DFT results

crystal, space group, system, method, remark, ionization potential (IP) [eV], experiment
LuRu3O9, P21/m, "(001) surface, ending in half a plane of Ru over O, from the bulk band edges", r²SCAN, -, 6.88, -
Y2CoF8, C2/m, "(111) facet, 2 F termination above F, from the bulk band edges", r2SCAN+U, -, 6.97, -
C3H6N7NaO2, C2/c, "(10-1) facet, a half-occupied layer of Na termination above N, from the bulk band edges", HSE, -, 7.01, -
Ba3GeO, I4/mcm, "(100) facet, Ba termination above BaGeO, from the bulk band edges", r2SCAN+rVV10, "The ionisation energy lies outside the usual range, so it may be wrong", 1.63, -
C22H18CuN10O14S4, P-1, "(1-10) facet, O termination above a half-occupied layer of O2N2H2, H, C2O and N, from the bulk band edges", r2SCAN+rVV10, -, 6.19, -
ZrS3, P2_1/m, "(101) facet, S termination above ZrS, S and S, from the bulk band edges", HSE, -, 6.32, -
Mg2ZnN2, I4/mmm, "(001) surface, ending in Mg over N, from the bulk band edges", HSE, -, 3.47, -
KNiCl3, P63cm, "(11-20) surface, ending in KCl over 2 Cl, from the bulk band edges", r2SCAN+U, -, 6.49, -
Cu2InAlSe4, I-4, "(101) facet, Se termination above In, Se and Al, from the bulk band edges", r²SCAN, -, 5.25, -
MgAlON, Pca21, "(110) surface, ending in AlN over MgO, from the bulk band edges", HSE, -, 6.10, -
NaLi3BaB6O12, R-3, "(10-11) surface, ending in O over Li, B, O, O and 2 O, from the bulk band edges", r²SCAN, -, 6.97, -
Ta2W2O11, R-3m, "(0001) facet, O termination above W, from the bulk band edges", r2SCAN+rVV10, -, 9.32, -
Rb2Se3, Cmc21, "(010) surface, ending in Se over 2 Se, from the bulk band edges", r2SCAN+rVV10, -, 4.84, -
BaPdF5, C2/c, "(100) facet, F termination above F and BaPdF, from the bulk band edges", r²SCAN, -, 7.84, -
SmFe3(BO3)4, R32, "(10-11) surface, ending in O over O and B, from the bulk band edges", HSE, 4f levels left out, 7.89, -
SrV(PO4)2, C2/m, "(101) facet, 2 O termination above 2 O and P, from the bulk band edges", r2SCAN+U, -, 7.17, -
CdS, P6_3mc, "(11-20) facet, CdS termination above CdS, from the bulk band edges", HSE, -, 6.69, CdS (phase not stated): ionisation energy = 7.26 eV (photothreshold)
BaSn2O3, C2/c, "(110) facet, O termination above 2 Sn, O and Ba2O2, from the bulk band edges", r²SCAN, -, 4.46, -
SrMn(CO3)2, R-3, "(01-12) facet, a half-occupied layer of O termination above C, O, a half-occupied layer of O and SrMn, from the bulk band edges", HSE, -, 7.18, -
Rb2KFeF6, Fm-3m, "(100) facet, a half-occupied layer of Rb termination above F, from the bulk band edges", HSE, -, 6.69, -
MgCrO4, C2/m, "(110) facet, a half-occupied layer of O termination above a half-occupied layer of O and Cr, from the bulk band edges", r²SCAN, -, 8.65, -
La(H2PO2)3·H2O, P-1, "(01-1) surface, ending in H over H, 2 H, P and O, from the bulk band edges", r2SCAN+rVV10, -, 6.53, -
chalcopyrite Ga2AsP, I-42d, "(110) facet, Ga2AsP termination above Ga2AsP, from the bulk band edges", r²SCAN, -, 5.30, -
MnSn4Te5, I4, "(110) facet, Sn termination above Te, from the bulk band edges", HSE, -, 4.25, -